Calculated properties

According to DFT-r2SCAN, N on C's site near the interface of nitrided SiO2 on the polar faces of 4H-SiC (interface 1 of nitrided SiO2 on Si-face 4H-SiC (0001), 1.4 Å into the 4H-SiC) (remark: one site in one model; a metastable level in HSE06; the same calculation in HSE06 missed its lab check) has a transition level above valence band of 4H-SiC (0/-1) of 2.45 eV.